formula	space group	case	functional	remark	smallest-magnitude principal component of the carbon-13 HFC tensor [MHz]	principal ¹³C hyperfine coupling constant of intermediate magnitude [MHz]	largest-magnitude principal value of the ¹³C hyperfine tensor [MHz]	core contribution to A<sub>iso</sub>(¹³C) [MHz]
C	Fd-3m	Ge on C's site next to a vacancy of C, charge 0, spin 1, about D3d symmetry, nucleus: C with 3 C at 1.51 to 1.53 Å and 1 Ge at 2.02 Å, with the most spin, mean of 6 alike	HSE06	-	32.0	32.1	74.1	-15.9
4H-SiC	P63mc	S on C's site next to Ti on Si's site, 4H polytype, charge +1, spin 1/2, on the quasi-cubic site of C and the quasi-cubic site of Si, about Cs symmetry, nucleus: C with 3 Si at 1.83 to 1.84 Å and 1 Ti at 2.04 Å, 2.04 Å from the atom with the most spin, mean of 2 alike	HSE06	not fully relaxed	-3.40	-9.43	-11.7	-0.99